r2SCAN predicts that S at the As position (S_{As}) (site 2 of 2) in tetragonal ordered In₀.₄Al₀.₆As₀.₈Sb₀.₂ in I4̄m2 (1 in 12) has a lattice constant a of 4.200 Å, a cell length c of 29.80 Å, an average nearest-neighbor distance at the 4-coordinate dopant site of 2.571 Å and a change in average atomic volume of 0.068 %.

r2SCAN gives triclinic Mg₂CdZn₃Te₆ in P1 a lattice constant a of 4.436 Å, a unit cell dimension b of 7.302 Å and a cell length c of 11.83 Å.

r2SCAN gives the (100) facet of tetragonal BaLaBi in I4/mmm (7.4 Å film) a mean nearest-neighbor separation of 3.451 Å, a geometric slab thickness excluding atomic radii of 6.140 Å and a minimum interatomic distance of 3.269 Å.

r2SCAN predicts that B at the N position (B_{N}) in hexagonal ZrMo₂N₃ in P6₃/mcm (5.56% B) has an electronic DOS in a window of about ±0.4 eV centered on the Fermi energy of 0.414 states/eV per atom.

PBEsol predicts that the (110) facet of tetragonal TaMoN in P4/nmm (4.3 Å film) has an E_vac − EF of 3.9 eV.

HSE06 predicts that rhombohedral Bi2Se3 in R-3m has a calculated largest spacing between adjacent energy levels near the Fermi level of 0.828 eV and a calculated E_LUMO − E_HOMO of 0.828 eV. Experimentally, it has a band gap of 0.27 eV (tetradymite, 298 K).

r2SCAN+SOC gives a neutral S monovacancy (V_{S}) (next to 2 Mo and 1 Ti) in orthorhombic ordered TiW₀.₅Mo₀.₅S₄ in Pmm2 (24-atom cell) an electronic DOS in a window of about ±0.4 eV centered on the Fermi energy of 0.409 states/eV per atom.

HISS+SOC predicts that wurtzite-derived Mg₂SbN₃ in Cmc2₁ has a calculated bandgap energy of 3.6 eV.